Computed values

Calculations on PbO2 (Pnma) (+3% uniaxial strain along [010], other dimensions held) with DFT (PBEsol) yield a ΔE vs. the undeformed cell of 6.000 meV atom⁻¹ and a uniaxial stress σ (positive in tension) of 5.035 GPa.

Calculations on PdPtB (P2/m) (+1.5% equibiaxial strain in (001)) with PET-OMat-S (machine-learned potential) yield a ΔE vs. the undeformed cell of 2.764 meV atom⁻¹ and an average in-plane stress (σxx + σyy)/2 (tensile > 0) of 2.122 GPa.

Calculations on NbW4Mo5 (P4/mmm) (uniaxial strain ε = +1% along [001]) with DFT (r2SCAN) yield a ΔE vs. the undeformed cell of 2.193 meV atom⁻¹ and a uniaxial stress σ (positive in tension) of 4.229 GPa.

Calculations on CrS (P63/mmc) (+2.4% biaxial strain in (0001), no Poisson relaxation) with DFT (PBEsol) yield a ΔE vs. the undeformed cell of 10.13 meV atom⁻¹ and an average in-plane stress (σxx + σyy)/2 (tensile > 0) of 5.046 GPa.

Calculations on purple plague (AuAl2) (+2% biaxial strain in (111), no Poisson relaxation) with MACE-MPA-0 (machine-learned potential) yield a ΔE vs. the undeformed cell of 10.87 meV atom⁻¹ and an average in-plane stress (σxx + σyy)/2 (tensile > 0) of 4.441 GPa.

Calculations on SrMgAg2In2 (P-3m1) (+1% biaxial strain in the (0001) plane) with PET-OMat-S (machine-learned potential) yield a ΔE vs. the undeformed cell of 1.813 meV atom⁻¹ and an average in-plane stress (σxx + σyy)/2 (tensile > 0) of 1.098 GPa.

Calculations on Mg4TiSnO8 (P-1) (-1.5% biaxial strain in the (001) plane, other dimensions held) with PET-OMat-S (machine-learned potential) yield a ΔE vs. the undeformed cell of 5.508 meV atom⁻¹ and an average in-plane stress (σxx + σyy)/2 (tensile > 0) of -4.870 GPa.

With PET-OMat-S (machine-learned potential), we obtain for TaVNi6 (Pmm2) (+2.4% equibiaxial strain in (010)) a ΔE vs. the undeformed cell of 15.77 meV atom⁻¹ and an average in-plane stress (σxx + σyy)/2 (tensile > 0) of 8.835 GPa.

Calculations on Ag4SnSiS2Te4 (Cm) (+3.6% [010] uniaxial strain, lateral dimensions fixed) with DFT (PBEsol) yield a ΔE vs. the undeformed cell of 6.807 meV atom⁻¹ and a uniaxial stress σ (positive in tension) of 2.266 GPa.

With DFT (r2SCAN), we obtain for RbSc5Te4Se4 (Cm) (+1.2% biaxial strain in the (001) plane) a ΔE vs. the undeformed cell of 1.827 meV atom⁻¹ and an average in-plane stress (σxx + σyy)/2 (tensile > 0) of 0.890 GPa.

With hybrid DFT (HSE06), we obtain for TaCo (Pm-3m) (-3% biaxial strain in the (001) plane) (remark: not the ground state; doubtful) a ΔE vs. the undeformed cell of 29.51 meV atom⁻¹ and an average in-plane stress (σxx + σyy)/2 (tensile > 0) of -10.99 GPa.

Calculations on SnGe2Si2 (Imm2) (+4.5% [100] uniaxial strain, lateral dimensions fixed) with GFN1-xTB (tight binding) yield a ΔE vs. the undeformed cell of 16.90 meV atom⁻¹ and a uniaxial stress σ (positive in tension) of 4.555 GPa.

With PET-MAD-S 1.6 (machine-learned potential), we obtain for ZrCu3S4 (P-43m) (-0.5% equibiaxial strain in (001)) a ΔE vs. the undeformed cell of 0.290 meV atom⁻¹ and an average in-plane stress (σxx + σyy)/2 (tensile > 0) of -0.442 GPa.

With DFT (PBEsol), we obtain for Cd4SeTeS2 (Amm2) (-0.8% equibiaxial strain in (100)) a ΔE vs. the undeformed cell of 1.014 meV atom⁻¹ and an average in-plane stress (σxx + σyy)/2 (tensile > 0) of -0.647 GPa.

Calculations on cubic perovskite BaNbO3 (Pm-3m) (-0.5% biaxial strain in the (111) plane) with PET-MAD-S 1.6 (machine-learned potential) yield a ΔE vs. the undeformed cell of 0.661 meV atom⁻¹ and an average in-plane stress (σxx + σyy)/2 (tensile > 0) of -1.526 GPa.

Calculations on Mo2Cu3Ni3 (P-6m2) (+3.6% shear, axes [0001] and [11-20]) with MACE-MPA-0 (machine-learned potential) yield a ΔE vs. the undeformed cell of 3.059 meV atom⁻¹ and a τ_shear of 2.156 GPa.